crystal & method & remark & result \\
\hline
Ni(111) on Y2Si2O7(110) (thortveitite structure) & r2SCAN+rVV10 & this method failed a lab check: a work of adhesion's change between two substrates & work of separation 1.21 J m-2; work of adhesion (lesser of the work of separation and twice the metal surface energy) 1.21 J m-2; Young's contact angle 121 degrees \\
cubic Cs$_{2}$TeCl$_{6}$ (100)/tetragonal Zr$_{3}$GeO$_{8}$ (001) heterojunction & r2SCAN+rVV10 with HSE06 band edges & - & VBO (Cs$_{2}$TeCl$_{6}$ − Zr$_{3}$GeO$_{8}$) 1.43 eV; CBO (Cs$_{2}$TeCl$_{6}$ − Zr$_{3}$GeO$_{8}$) -1.10 eV \\